Relaxed structures from a DFT study of interstitial Zn at the Al core of the 30° Shockley partial in AlAs (F-43m)

They can include metastable forms and reference structures, such as a clean host or a free molecule. Learned potentials proposed many of the starting structures, and made any amorphous part.

The defect in the dipole's cell (Al288As288Zn), relaxed in r2SCAN:
577
Lattice="21.4726 -19.6914 0.9582 20.3661 19.6914 -0.876 0 0 16.0645" pbc="T T T"
As 12.51 9.399 -0.38
Al 14.843 10.214 -0.262
Al 28.773 10.245 -0.312
As 17.214 6.13 -0.213
As 24.187 6.133 -0.175
Al 19.535 6.946 -0.176
Al 26.492 6.96 -0.227
As 19.514 9.405 -0.19
As 26.468 9.408 -0.232
Al 21.833 10.225 -0.182
As 14.869 12.686 -0.238
Al 17.205 13.496 -0.157
Al 24.158 13.508 -0.172
Al 24.249 3.68 -0.114
As 21.839 12.682 -0.145
As 17.26 15.96 -0.069
As 24.183 15.962 -0.092
Al 22.09 0.399 0.029
Al 19.595 16.799 -0.043
Zn 32.583 0.932 0.149
Al 26.89 -2.879 0.234
Al 13.014 -2.921 0.256
As 29.337 -6.966 0.384
As 31.676 -3.609 0.378
Al 10.755 -6.304 0.461
Al 31.664 -6.111 0.475
As 10.78 -3.902 0.468
As 8.408 -7.011 0.599
Al 6.127 -2.884 0.729
Al 34.037 -2.885 0.821
As 6.178 -0.424 0.934
Al 3.93 0.427 0.979
As 41.207 -0.426 1.062
Al 38.928 0.415 1.117
As 4.233 2.877 1.214
As 34.299 -0.441 1.342
Al 6.613 3.641 1.299
As 6.657 6.117 1.382
Al 34.577 3.759 1.474
As 34.586 6.196 1.515
Al 9.003 6.905 1.547
As 32.251 3.005 1.644
Al 11.343 10.243 1.605
As 11.439 2.794 1.652
As 13.705 6.122 1.7
Al 29.943 7.019 1.66
As 29.942 9.453 1.679
As 9.601 -0.635 1.773
Al 13.757 3.655 1.771
Al 27.715 3.688 1.825
As 20.709 6.132 1.839
As 27.66 6.141 1.772
Al 16.032 6.94 1.781
Al 23.021 6.953 1.831
As 16.02 9.405 1.757
As 22.996 9.407 1.822
Al 18.347 10.219 1.815
Al 25.309 10.23 1.784
As 25.308 12.681 1.819
As 30.13 -0.422 1.939
As 18.465 2.858 1.882
As 25.421 2.856 1.898
Al 20.773 3.676 1.899
As 18.363 12.681 1.85
Al 20.688 13.505 1.87
Al 23.052 16.804 1.934
Al 11.803 0.364 2.002
Al 18.631 0.404 2.032
Al 25.546 0.402 2.029
As 20.73 15.964 1.953
As 16.347 -0.425 2.051
As 23.253 -0.427 2.055
As 18.73 -16.817 2.198
Al 21.06 -15.985 2.167
As 21.135 -13.526 2.244
As 21.081 -3.697 2.184
Al 16.45 -2.879 2.19
Al 23.392 -2.883 2.188
Al 16.534 -12.686 2.305
Al 23.465 -12.708 2.257
As 16.532 -10.237 2.334
As 23.489 -10.247 2.281
Al 18.847 -9.422 2.285
Al 25.821 -9.442 2.33
As 18.824 -6.967 2.269
As 25.813 -6.976 2.298
Al 14.195 -6.171 2.331
Al 21.139 -6.153 2.251
As 14.163 -3.722 2.271
As 28.1 -3.693 2.277
Al 30.421 -2.849 2.326
Al 28.14 -6.161 2.369
Al 9.596 -3.021 2.421
As 30.494 -10.297 2.464
Al 11.907 -9.471 2.451
As 11.908 -7.046 2.467
As 32.837 -6.958 2.514
Al 7.254 -6.185 2.623
Al 32.219 0.634 2.635
Al 35.184 -6.186 2.725
As 7.265 -3.742 2.694
As 35.241 -3.714 2.816
Al 37.601 -2.902 2.912
Al 7.551 0.33 2.898
As 2.776 -0.424 2.955
Al 0.513 0.421 3.011
As 37.832 -0.444 3.135
Al 35.576 0.409 3.311
As 7.831 2.784 3.293
As 35.671 2.876 3.457
Al 33.436 7.016 3.545
Al 10.2 3.563 3.609
As 10.182 6.059 3.58
As 12.513 9.405 3.635
Al 31.11 3.813 3.718
As 31.112 6.241 3.653
Al 12.508 6.922 3.685
Al 28.776 10.26 3.699
As 14.959 2.853 3.816
As 28.873 2.853 3.834
As 17.215 6.134 3.803
As 24.188 6.136 3.839
Al 19.535 6.948 3.839
Al 26.493 6.966 3.783
As 19.516 9.407 3.825
As 26.471 9.417 3.781
Al 14.848 10.213 3.757
Al 21.835 10.229 3.832
As 14.875 12.683 3.783
Al 24.163 13.516 3.839
As 21.947 2.855 3.92
Al 17.274 3.674 3.869
Al 24.248 3.681 3.896
As 21.844 12.686 3.868
Al 17.211 13.495 3.864
As 24.2 15.97 3.912
Al 15.153 0.398 4.026
Al 22.081 0.401 4.048
Al 28.997 0.385 3.99
As 17.269 15.959 3.958
Al 19.607 16.797 3.983
As 12.878 -0.44 4.079
As 19.783 -0.419 4.063
As 26.706 -0.43 4.059
As 22.208 -16.81 4.163
Al 17.619 -15.981 4.234
Al 24.552 -15.987 4.181
As 17.602 -3.692 4.213
As 24.578 -3.702 4.216
Al 19.905 -2.874 4.18
As 17.673 -13.524 4.299
As 24.624 -13.524 4.263
Al 19.993 -12.702 4.263
Al 26.97 -12.734 4.336
As 26.997 -10.259 4.348
As 20.005 -10.244 4.289
Al 22.327 -9.43 4.288
As 15.349 -6.967 4.344
As 22.311 -6.97 4.266
Al 24.633 -6.162 4.292
Al 17.657 -6.146 4.277
Al 12.98 -2.894 4.259
Al 26.894 -2.881 4.252
Al 15.373 -9.415 4.351
Al 29.333 -9.447 4.449
As 29.345 -6.96 4.398
As 10.716 -3.775 4.45
As 31.707 -3.597 4.396
As 13.063 -10.238 4.457
Al 10.732 -6.203 4.461
Al 31.674 -6.103 4.491
As 8.41 -6.993 4.61
Al 6.148 -2.867 4.735
Al 34.087 -2.882 4.83
As 6.232 -0.409 4.862
Al 3.97 0.421 4.948
As 41.244 -0.431 5.109
Al 38.969 0.411 5.168
Al 32.295 0.673 5.162
As 4.247 2.875 5.216
As 34.437 -0.462 5.302
Al 6.631 3.627 5.293
As 6.663 6.109 5.384
Al 34.591 3.789 5.486
As 34.603 6.222 5.532
Al 9.007 6.907 5.558
Al 11.345 10.241 5.621
As 9.456 -0.554 5.737
As 11.434 2.801 5.679
As 32.293 3.043 5.694
As 13.705 6.126 5.718
Al 29.946 7.033 5.677
As 29.939 9.471 5.695
Al 13.746 3.657 5.793
Al 27.7 3.702 5.827
As 27.66 6.156 5.785
Al 16.032 6.94 5.799
Al 23.017 6.956 5.844
As 16.024 9.405 5.776
As 22.994 9.411 5.836
Al 18.352 10.22 5.833
Al 25.307 10.238 5.796
As 25.307 12.687 5.832
As 18.454 2.859 5.899
As 25.412 2.86 5.912
Al 20.764 3.676 5.913
As 20.705 6.133 5.854
As 18.373 12.682 5.869
Al 20.7 13.507 5.888
Al 23.085 16.808 5.949
As 30.249 -0.383 6.028
Al 18.588 0.404 6.047
Al 25.546 0.406 6.047
As 20.755 15.967 5.972
As 16.288 -0.415 6.075
As 23.253 -0.424 6.07
Al 11.636 0.35 6.052
As 18.757 -16.818 6.221
Al 21.08 -15.985 6.188
As 21.082 -3.693 6.199
Al 16.417 -2.868 6.208
Al 23.393 -2.88 6.204
As 21.145 -13.525 6.262
Al 16.549 -12.67 6.322
Al 23.474 -12.707 6.275
As 16.539 -10.224 6.349
As 23.496 -10.244 6.298
Al 18.854 -9.413 6.301
Al 25.827 -9.437 6.343
As 18.827 -6.961 6.284
As 25.822 -6.969 6.312
Al 21.141 -6.149 6.266
As 14.12 -3.691 6.291
As 28.121 -3.681 6.289
Al 30.445 -2.831 6.336
Al 28.15 -6.153 6.382
Al 14.173 -6.141 6.35
Al 9.544 -2.853 6.436
As 30.496 -10.296 6.478
Al 11.888 -9.405 6.469
As 11.866 -6.96 6.489
As 32.839 -6.961 6.53
Al 7.249 -6.169 6.632
Al 35.187 -6.194 6.747
As 7.263 -3.735 6.702
As 35.247 -3.726 6.84
Al 37.602 -2.901 6.936
Al 7.545 0.37 6.869
As 2.866 -0.42 6.975
Al 0.584 0.415 7.041
As 37.826 -0.441 7.171
Al 35.573 0.444 7.265
As 7.808 2.817 7.317
As 35.695 2.896 7.459
Al 33.432 7.034 7.548
Al 10.181 3.577 7.617
As 10.179 6.07 7.599
Al 31.095 3.821 7.671
As 31.111 6.25 7.674
Al 12.507 6.921 7.704
As 12.514 9.405 7.652
Al 28.771 10.287 7.71
As 14.946 2.853 7.837
As 28.853 2.898 7.848
As 17.212 6.131 7.823
Al 26.486 6.979 7.793
As 19.518 9.407 7.844
As 26.47 9.43 7.794
Al 14.85 10.211 7.776
As 14.88 12.68 7.803
As 21.937 2.857 7.932
Al 17.265 3.67 7.89
Al 24.234 3.689 7.905
As 24.183 6.143 7.852
Al 19.533 6.947 7.857
Al 21.838 10.23 7.851
As 21.852 12.689 7.888
Al 17.215 13.494 7.88
Al 24.172 13.52 7.859
As 24.217 15.976 7.939
Al 29.017 0.453 7.978
As 17.279 15.957 7.974
Al 19.619 16.796 7.997
As 12.781 -0.422 8.131
As 19.769 -0.42 8.062
As 26.739 -0.418 8.066
Al 15.083 0.399 8.066
Al 22.064 0.402 8.051
As 22.23 -16.813 8.182
Al 17.643 -15.973 8.249
Al 24.571 -15.993 8.191
As 17.592 -3.691 8.219
As 24.589 -3.695 8.228
Al 19.897 -2.874 8.19
As 17.683 -13.517 8.314
As 24.633 -13.529 8.278
Al 20.003 -12.698 8.279
Al 26.975 -12.733 8.339
As 20.012 -10.24 8.304
Al 22.334 -9.426 8.303
As 15.343 -6.959 8.349
As 22.317 -6.966 8.279
Al 24.639 -6.157 8.305
Al 17.653 -6.143 8.287
Al 12.936 -2.868 8.296
Al 26.907 -2.875 8.261
As 26.998 -10.259 8.359
Al 15.372 -9.407 8.361
As 29.341 -6.965 8.415
As 31.69 -3.621 8.411
As 13.057 -10.217 8.454
Al 29.332 -9.45 8.464
Al 10.692 -6.101 8.5
Al 31.67 -6.121 8.509
As 10.633 -3.644 8.507
As 8.399 -6.967 8.627
Al 6.177 -2.88 8.754
Al 34.053 -2.905 8.831
As 6.362 -0.423 8.892
Al 4.069 0.411 8.982
As 41.263 -0.432 9.116
As 34.306 -0.435 9.191
Al 38.987 0.414 9.179
As 4.254 2.873 9.238
Al 6.615 3.669 9.305
As 6.659 6.139 9.4
Al 34.607 3.786 9.484
As 34.593 6.218 9.532
Al 32.246 0.679 9.623
Al 9.006 6.914 9.577
Al 11.346 10.239 9.639
As 11.402 2.788 9.693
As 32.277 3.055 9.663
As 13.697 6.114 9.738
Al 29.928 7.064 9.676
As 29.932 9.494 9.701
Al 13.727 3.64 9.813
Al 27.668 3.723 9.841
As 27.649 6.172 9.796
Al 16.025 6.934 9.818
As 16.02 9.401 9.796
Al 25.31 10.239 9.817
As 18.455 2.857 9.916
As 25.392 2.864 9.918
Al 20.765 3.675 9.932
As 20.706 6.132 9.872
Al 23.018 6.956 9.863
As 22.997 9.411 9.855
Al 18.349 10.218 9.85
As 18.371 12.681 9.887
As 25.312 12.689 9.856
Al 20.699 13.507 9.905
As 30.173 -0.418 10.043
Al 25.526 0.411 10.037
As 20.755 15.967 9.992
Al 23.085 16.809 9.969
As 16.299 -0.42 10.072
As 23.241 -0.427 10.064
Al 18.594 0.402 10.053
As 18.767 -16.816 10.24
Al 21.091 -15.986 10.204
As 21.081 -3.696 10.205
Al 16.415 -2.872 10.218
Al 23.391 -2.881 10.213
Al 11.593 0.347 10.163
As 21.15 -13.526 10.278
Al 16.545 -12.675 10.332
Al 23.478 -12.709 10.288
As 23.497 -10.246 10.313
Al 18.853 -9.417 10.312
As 18.827 -6.964 10.291
As 25.819 -6.972 10.328
Al 21.141 -6.151 10.278
As 14.118 -3.698 10.296
As 28.112 -3.685 10.309
As 16.537 -10.228 10.356
Al 25.827 -9.44 10.358
Al 28.147 -6.159 10.4
Al 14.174 -6.144 10.36
Al 30.445 -2.877 10.367
As 30.496 -10.291 10.497
Al 11.886 -9.401 10.468
As 11.864 -6.957 10.479
As 32.839 -6.965 10.548
Al 9.563 -2.845 10.629
Al 7.255 -6.167 10.665
As 7.272 -3.729 10.746
Al 35.183 -6.184 10.756
As 35.234 -3.711 10.844
Al 37.593 -2.9 10.939
As 2.877 -0.417 10.98
Al 7.491 0.398 10.961
As 37.775 -0.435 11.143
Al 0.584 0.412 11.051
Al 35.507 0.439 11.23
As 9.648 -0.525 11.273
As 7.768 2.851 11.328
As 35.674 2.89 11.469
Al 10.153 3.564 11.632
Al 31.046 3.87 11.639
As 10.172 6.062 11.618
Al 33.43 7.021 11.555
As 31.092 6.285 11.66
Al 12.5 6.915 11.721
As 12.511 9.401 11.671
Al 28.774 10.263 11.737
As 28.825 2.899 11.839
As 17.212 6.129 11.839
Al 26.488 6.974 11.817
As 26.469 9.421 11.816
Al 14.844 10.216 11.791
As 14.87 12.69 11.818
As 14.952 2.839 11.851
As 21.943 2.855 11.95
Al 17.266 3.669 11.907
Al 24.24 3.684 11.929
As 24.186 6.138 11.871
Al 19.533 6.945 11.874
As 19.516 9.404 11.86
Al 21.836 10.227 11.868
As 21.847 12.685 11.905
Al 17.207 13.5 11.894
Al 24.166 13.514 11.878
Al 28.933 0.452 11.986
As 17.261 15.965 11.986
As 24.204 15.971 11.962
Al 19.601 16.799 12.008
As 19.788 -0.422 12.067
As 26.674 -0.425 12.06
Al 15.169 0.385 12.098
Al 22.081 0.4 12.062
As 22.226 -16.817 12.205
Al 24.567 -15.996 12.211
As 17.602 -3.697 12.223
As 24.577 -3.702 12.242
Al 19.905 -2.876 12.2
As 12.899 -0.446 12.164
Al 17.627 -15.979 12.259
As 17.674 -13.522 12.327
As 24.63 -13.532 12.296
Al 19.996 -12.702 12.292
As 20.007 -10.244 12.318
Al 22.329 -9.43 12.317
As 22.31 -6.971 12.294
Al 24.633 -6.164 12.322
Al 17.658 -6.149 12.297
Al 12.978 -2.892 12.328
Al 26.892 -2.878 12.279
Al 26.969 -12.728 12.362
As 26.994 -10.256 12.38
As 13.061 -10.235 12.447
Al 15.374 -9.417 12.371
As 15.351 -6.971 12.353
As 29.337 -6.967 12.433
As 31.693 -3.63 12.434
Al 29.33 -9.451 12.482
Al 10.732 -6.204 12.541
Al 31.668 -6.125 12.526
As 10.71 -3.778 12.576
As 8.408 -6.992 12.652
Al 6.156 -2.877 12.779
Al 34.052 -2.872 12.841
As 6.273 -0.415 12.947
Al 4.002 0.416 13.029
As 41.213 -0.425 13.113
As 34.276 -0.418 13.166
Al 38.918 0.409 13.182
As 4.238 2.876 13.265
Al 6.599 3.673 13.329
As 6.652 6.14 13.425
Al 34.546 3.775 13.489
As 34.588 6.211 13.545
As 32.215 3.097 13.574
Al 9.002 6.912 13.593
As 11.385 2.752 13.703
Al 29.943 7.022 13.713
As 29.941 9.456 13.727
Al 11.344 10.241 13.656
Al 13.722 3.615 13.824
As 13.689 6.094 13.752
As 27.654 6.156 13.818
Al 16.019 6.926 13.831
As 16.015 9.395 13.807
Al 25.306 10.225 13.836
Al 32.227 0.699 13.892
As 18.467 2.857 13.93
As 25.405 2.858 13.942
Al 20.774 3.676 13.949
Al 27.689 3.707 13.87
As 20.709 6.131 13.888
Al 23.02 6.951 13.881
As 22.993 9.404 13.872
Al 18.344 10.214 13.864
As 18.364 12.678 13.898
As 25.301 12.673 13.873
Al 20.69 13.504 13.919
As 30.087 -0.438 13.952
As 20.736 15.964 14.002
Al 23.061 16.806 13.984
As 16.377 -0.432 14.092
As 23.243 -0.429 14.091
Al 11.601 0.306 14.135
Al 18.649 0.404 14.074
Al 25.531 0.403 14.071
Al 21.07 -15.99 14.22
As 21.08 -3.697 14.222
Al 16.452 -2.885 14.235
Al 23.39 -2.883 14.231
As 18.74 -16.823 14.256
As 21.138 -13.53 14.294
Al 16.536 -12.679 14.346
Al 23.469 -12.713 14.304
As 23.489 -10.25 14.33
Al 18.849 -9.42 14.328
As 18.824 -6.966 14.308
As 25.81 -6.979 14.347
Al 21.139 -6.153 14.294
As 14.166 -3.73 14.311
As 28.094 -3.697 14.323
As 16.534 -10.232 14.372
Al 25.82 -9.446 14.379
Al 14.199 -6.176 14.377
Al 28.137 -6.166 14.417
Al 30.413 -2.858 14.359
As 30.494 -10.292 14.514
Al 11.908 -9.475 14.486
As 11.912 -7.053 14.496
As 32.836 -6.962 14.566
Al 9.564 -3.025 14.638
Al 7.245 -6.201 14.679
Al 35.175 -6.169 14.775
As 7.24 -3.764 14.763
As 35.218 -3.69 14.866
Al 37.581 -2.89 14.959
As 2.81 -0.42 15.002
Al 7.348 0.401 15.025
Al 0.533 0.416 15.055
As 37.726 -0.426 15.177
As 9.537 -0.628 15.255
Al 35.414 0.39 15.262
As 7.773 2.834 15.346
As 35.618 2.859 15.48
As 10.172 6.056 15.632
Al 33.435 6.998 15.582
Al 10.17 3.56 15.65
Al 31.109 3.795 15.668
As 31.11 6.228 15.706
Al 12.501 6.914 15.733
As 14.963 2.841 15.861
As 28.863 2.874 15.865
Al 17.277 3.671 15.917
Al 28.985 0.422 15.97
As 21.95 2.854 15.969
As 12.963 -0.468 16.094
As 19.8 -0.423 16.104
As 26.704 -0.426 16.094
Al 15.214 0.391 16.073
As 22.211 -16.815 16.219
Al 24.553 -15.989 16.233
Al 19.914 -2.877 16.224
Al 17.585 -15.995 16.272
As 17.657 -13.534 16.343
As 24.623 -13.528 16.314
Al 19.982 -12.709 16.308
As 19.998 -10.249 16.335
Al 22.322 -9.433 16.334
As 22.306 -6.973 16.312
Al 17.664 -6.154 16.321
Al 24.629 -6.164 16.34
As 17.614 -3.701 16.253
As 24.574 -3.703 16.262
Al 26.967 -12.734 16.389
As 26.993 -10.261 16.4
Al 15.377 -9.428 16.395
As 15.359 -6.981 16.383
As 13.069 -10.26 16.487
Al 29.329 -9.45 16.5
